First-principles data

monoclinic zirconia, zirconium-site iridium, N↑ − N↓ equivalent to 0 μB at q = -1 and 1 μB at q = -2 by HISS (remark: a lower electronic state was found; one charge is never the lowest (negative U); such values missed their lab check) -> relaxation energy (charge -1, from the geometry of charge -2) 3.16 eV
4H-silicon carbide, fluorine–carbon complex (F$_{i}$–C$_{Si}$), hexagonal Si site, spin moment 0 μB in charge state +1 and 1 μB in charge state 0 by HSE (remark: one charge is never the lowest (negative U); such values missed their lab check) -> relaxation energy (charge +1, from the geometry of charge 0) 0.58 eV, Huang Rhys factor (charge +1, from the geometry of charge 0) 11, effective phonon energy (charge +1, along the +1/0 configuration coordinate) 50 meV, relaxation energy (charge 0, from the geometry of charge +1) 0.65 eV, Huang Rhys factor (charge 0, from the geometry of charge +1) 9.7, effective phonon energy (charge 0, along the +1/0 configuration coordinate) 63 meV
InGaZnO$_4$ (IGZO) (P2/m), fluorine–silicon complex (F$_{i}$–Si$_{Ga}$), no cation disorder, net spin moment per supercell 2 μB in charge state +2 and 1 μB in charge state +1 by DD-r2SCAN (remark: the same atoms are lower as another defect; the pair isn't bound at some charges; such values missed their lab check) -> relaxation energy (charge +2, from the geometry of charge +1) 1.15 eV, Huang Rhys factor (charge +2, from the geometry of charge +1) 39, effective phonon energy (charge +2, along the +2/+1 configuration coordinate) 25 meV, relaxation energy (charge +1, from the geometry of charge +2) 1.41 eV, Huang Rhys factor (charge +1, from the geometry of charge +2) 41, effective phonon energy (charge +1, along the +2/+1 configuration coordinate) 31 meV
ordered Hf$_{0.5}$Zr$_{0.5}$O$_2$ (Pc), interstitial nitrogen, total magnetic moment 0 μB for q = +5 and 1 μB for q = +4, metastable configuration at q = +5 by HSE (remark: a lower electronic state was found; one charge is never the lowest (negative U); an unsure charge correction; a lower structure may be missing; such values missed their lab check) -> relaxation energy (charge +5, from the geometry of charge +4) 1.54 eV, Huang Rhys factor (charge +5, from the geometry of charge +4) 40, effective phonon energy (charge +5, along the +5/+4 configuration coordinate) 35 meV, relaxation energy (charge +4, from the geometry of charge +5) 1.60 eV, Huang Rhys factor (charge +4, from the geometry of charge +5) 40, effective phonon energy (charge +4, along the +5/+4 configuration coordinate) 36 meV
AlN (aluminum nitride), interstitial aluminum, total magnetic moment 1 μB for q = 0 and 0 μB for q = -1, metastable configuration at q = 0 by DD-r2SCAN (remark: such values missed their lab check) -> relaxation energy (charge 0, from the geometry of charge -1) 1.08 eV, Huang Rhys factor (charge 0, from the geometry of charge -1) 35, effective phonon energy (charge 0, along the 0/-1 configuration coordinate) 26 meV, relaxation energy (charge -1, from the geometry of charge 0) 0.96 eV, Huang Rhys factor (charge -1, from the geometry of charge 0) 30, effective phonon energy (charge -1, along the 0/-1 configuration coordinate) 27 meV
wurtzite GaN (P63mc), P on N's site next to a vacancy of Ga, net spin 0 μB at charge -1 and 1 μB at charge -2 by DD-r2SCAN (remark: the same atoms are lower as another defect; a lower electronic state was found; such values missed their lab check) -> relaxation energy (charge -1, from the geometry of charge -2) 0.69 eV, Huang Rhys factor (charge -1, from the geometry of charge -2) 16, effective phonon energy (charge -1, along the -1/-2 configuration coordinate) 37 meV, relaxation energy (charge -2, from the geometry of charge -1) 1.35 eV, Huang Rhys factor (charge -2, from the geometry of charge -1) 46, effective phonon energy (charge -2, along the -1/-2 configuration coordinate) 27 meV
monoclinic hafnium oxide, vacancy–sulfur complex (V$_{O}$–S$_{O}$), first O site 3-coordinate by Hf, mean 2.08 Å, second O site 3-coordinate by Hf, mean 2.08 Å, spin-only moments 0 μB (charge +2) and 1 μB (charge +1), charge +1 in a higher-lying local minimum by HISS (remark: it has rearranged away from the named sites; such values missed their lab check) -> relaxation energy (charge +2, from the geometry of charge +1) 1.28 eV, Huang Rhys factor (charge +2, from the geometry of charge +1) 49, effective phonon energy (charge +2, along the +2/+1 configuration coordinate) 22 meV, relaxation energy (charge +1, from the geometry of charge +2) 1.07 eV, Huang Rhys factor (charge +1, from the geometry of charge +2) 41, effective phonon energy (charge +1, along the +2/+1 configuration coordinate) 21 meV
α-quartz SiO2 (P3221), S on O's site next to interstitial H, net spin 1 μB at charge 0 and 0 μB at charge -1, in a metastable form at charge -1 by r²SCAN (remark: one charge is never the lowest (negative U); such values missed their lab check) -> relaxation energy (charge 0, from the geometry of charge -1) 2.17 eV, relaxation energy (charge -1, from the geometry of charge 0) 2.71 eV
sapphire (alumina), aluminum-site platinum, N↑ − N↓ equivalent to 2 μB at q = -1 and 1 μB at q = -2 by HSE (remark: one charge is never the lowest (negative U); such values missed their lab check) -> relaxation energy (charge -1, from the geometry of charge -2) 2.42 eV, Huang Rhys factor (charge -1, from the geometry of charge -2) 100, effective phonon energy (charge -1, along the -1/-2 configuration coordinate) 20 meV, relaxation energy (charge -2, from the geometry of charge -1) 1.77 eV, Huang Rhys factor (charge -2, from the geometry of charge -1) 99, effective phonon energy (charge -2, along the -1/-2 configuration coordinate) 14 meV
monoclinic gallium oxide, hydrogen–sulfur complex (H$_{i}$–S$_{O}$), on O bonded to 3 Ga at 1.91 Å on average, magnetization 1 μB per cell at charge +2 and 0 μB per cell at charge +1 by r²SCAN (remark: one charge is never the lowest (negative U); the pair isn't bound at some charges; from an extrapolated curve; such values missed their lab check) -> relaxation energy (charge +2, from the geometry of charge +1) 0.73 eV, Huang Rhys factor (charge +2, from the geometry of charge +1) 21
zinc-blende GaAs (F-43m), Ga on As's site next to interstitial H, net spin 1 μB at charge 0 and 0 μB at charge -1 by r²SCAN (remark: from an extrapolated curve; such values missed their lab check) -> relaxation energy (charge 0, from the geometry of charge -1) 0.13 eV, Huang Rhys factor (charge 0, from the geometry of charge -1) 8.0
C-type yttrium oxide, yttrium-site cobalt, on Y bonded to 6 O at 2.28 Å on average, magnetization 4 μB per cell at charge 0 and 3 μB per cell at charge -1 by HISS (remark: such values missed their lab check) -> relaxation energy (charge 0, from the geometry of charge -1) 1.26 eV, Huang Rhys factor (charge 0, from the geometry of charge -1) 23, effective phonon energy (charge 0, along the 0/-1 configuration coordinate) 51 meV, relaxation energy (charge -1, from the geometry of charge 0) 1.32 eV, Huang Rhys factor (charge -1, from the geometry of charge 0) 27, effective phonon energy (charge -1, along the 0/-1 configuration coordinate) 45 meV
rutile tin dioxide, tin-site copper, N↑ − N↓ equivalent to 2 μB at q = -1 and 1 μB at q = -2 by DD-r2SCAN (remark: such values missed their lab check) -> relaxation energy (charge -1, from the geometry of charge -2) 0.90 eV, Huang Rhys factor (charge -1, from the geometry of charge -2) 15, effective phonon energy (charge -1, along the -1/-2 configuration coordinate) 53 meV, relaxation energy (charge -2, from the geometry of charge -1) 0.94 eV, Huang Rhys factor (charge -2, from the geometry of charge -1) 17, effective phonon energy (charge -2, along the -1/-2 configuration coordinate) 50 meV
MgO (Fm-3m), C on O's site, net spin 2 μB at charge +2 and 3 μB at charge +1 by DD-r2SCAN (remark: one charge is never the lowest (negative U); from an extrapolated curve; such values missed their lab check) -> relaxation energy (charge +2, from the geometry of charge +1) 2.78 eV
Si (silicon), tin–nitrogen complex (Sn$_{Si}$–N$_{Si}$), N↑ − N↓ equivalent to 0 μB at q = +1 and 1 μB at q = 0 by HSE (remark: such values missed their lab check) -> relaxation energy (charge +1, from the geometry of charge 0) 0.34 eV, Huang Rhys factor (charge +1, from the geometry of charge 0) 12, effective phonon energy (charge +1, along the +1/0 configuration coordinate) 28 meV, relaxation energy (charge 0, from the geometry of charge +1) 0.11 eV, Huang Rhys factor (charge 0, from the geometry of charge +1) 6.1, effective phonon energy (charge 0, along the +1/0 configuration coordinate) 18 meV
h-boron nitride (P6$_3$/mmc), interstitial hydrogen, N↑ − N↓ equivalent to 1 μB at q = 0 and 0 μB at q = -1 by HSE (remark: one charge is never the lowest (negative U); such values missed their lab check) -> relaxation energy (charge 0, from the geometry of charge -1) 0.82 eV, Huang Rhys factor (charge 0, from the geometry of charge -1) 16, effective phonon energy (charge 0, along the 0/-1 configuration coordinate) 47 meV, relaxation energy (charge -1, from the geometry of charge 0) 1.12 eV, Huang Rhys factor (charge -1, from the geometry of charge 0) 17, effective phonon energy (charge -1, along the 0/-1 configuration coordinate) 60 meV
cubic diamond (carbon), zinc substitutional, N↑ − N↓ equivalent to 3 μB at q = +1 and 2 μB at q = 0 by DD-r2SCAN (remark: the spin is unsure; such values missed their lab check) -> relaxation energy (charge +1, from the geometry of charge 0) 0.20 eV, Huang Rhys factor (charge +1, from the geometry of charge 0) 3.0, effective phonon energy (charge +1, along the +1/0 configuration coordinate) 69 meV, relaxation energy (charge 0, from the geometry of charge +1) 0.20 eV, Huang Rhys factor (charge 0, from the geometry of charge +1) 2.9, effective phonon energy (charge 0, along the +1/0 configuration coordinate) 68 meV
wurtzite ZnO (P63mc), Sn on Zn's site next to interstitial H, net spin 1 μB at charge +2 and 0 μB at charge +1 by HISS (remark: one charge is never the lowest (negative U); the pair isn't bound at some charges; such values missed their lab check) -> relaxation energy (charge +2, from the geometry of charge +1) 0.97 eV, Huang Rhys factor (charge +2, from the geometry of charge +1) 29, effective phonon energy (charge +2, along the +2/+1 configuration coordinate) 29 meV, relaxation energy (charge +1, from the geometry of charge +2) 1.02 eV, Huang Rhys factor (charge +1, from the geometry of charge +2) 29, effective phonon energy (charge +1, along the +2/+1 configuration coordinate) 31 meV
CaF2 (Fm-3m), Y on Ca's site, net spin 0 μB at charge +1 and 1 μB at charge 0 by HSE (remark: one charge is never the lowest (negative U); such values missed their lab check) -> relaxation energy (charge +1, from the geometry of charge 0) 1.78 eV, Huang Rhys factor (charge +1, from the geometry of charge 0) 41, effective phonon energy (charge +1, along the +1/0 configuration coordinate) 39 meV, effective phonon energy (charge 0, along the +1/0 configuration coordinate) 37 meV, emission width at 0 K (hole capture at charge 0) 0.68 eV
sinoite (disilicon dinitride oxide), silicon-site boron, N↑ − N↓ equivalent to 2 μB at q = +1 and 1 μB at q = 0 by HSE (remark: from an extrapolated curve; such values missed their lab check) -> relaxation energy (charge +1, from the geometry of charge 0) 0.81 eV, Huang Rhys factor (charge +1, from the geometry of charge 0) 11
bixbyite indium oxide (Ia$\bar{3}$), vacancy–titanium complex (V$_{O}$–Ti$_{In}$), indium site having 6 oxygen neighbours, mean distance 2.19 Å, excess of spin-up over spin-down worth 1 μB at charge +2 and 0 μB at charge +1, charge +1 relaxed to a metastable form by DD-r2SCAN (remark: a lower state was found; one charge is never the lowest (negative U); the pair isn't bound at some charges; from an extrapolated curve; such values missed their lab check) -> relaxation energy (charge +1, from the geometry of charge +2) 0.50 eV, Huang Rhys factor (charge +1, from the geometry of charge +2) 21
anatase (titanium dioxide), titanium-site cobalt, N↑ − N↓ equivalent to 4 μB at q = -1 and 3 μB at q = -2 by HSE (remark: such values missed their lab check) -> relaxation energy (charge -1, from the geometry of charge -2) 0.88 eV, Huang Rhys factor (charge -1, from the geometry of charge -2) 14, effective phonon energy (charge -1, along the -1/-2 configuration coordinate) 55 meV, relaxation energy (charge -2, from the geometry of charge -1) 0.86 eV, Huang Rhys factor (charge -2, from the geometry of charge -1) 15, effective phonon energy (charge -2, along the -1/-2 configuration coordinate) 51 meV
beta-silicon nitride (P6$_3$/m), vacancy–phosphorus complex (V$_{N}$–P$_{Si}$), on N bonded to 3 Si at 1.74 Å on average, magnetization 0 μB per cell at charge +2 and 1 μB per cell at charge +1 by HSE (remark: one charge is never the lowest (negative U); such values missed their lab check) -> relaxation energy (charge +2, from the geometry of charge +1) 1.93 eV, relaxation energy (charge +1, from the geometry of charge +2) 1.00 eV